Computed values

Rh in No. 225, Cu impurity on the (111) surface, unreconstructed vicinal (332) surface, close-packed B-type steps (triangular microfacet), terrace width 12.3 Å, Cu adatom in an fcc hollow site on the terrace, one per 8.0 Å of step length | DFT (PBEsol) | height relative to the unrelaxed terrace: 1.84 Å | closest Cu-Rh contact: 2.46 Å
Ru in No. 194, P atom adsorption on the (0001) surface, fcc-hollow P midway across the terrace with 3 bonds to terrace Ru, line density 1 P per 8.1 Å of step, close-packed B step (triangular riser), non-reconstructed (01-19) vicinal face, A-B step alternation, 10.5 Å mean terrace width | DFT (PBEsol) | height relative to the unrelaxed terrace: 1.72 Å | closest P-Ru contact: 2.31 Å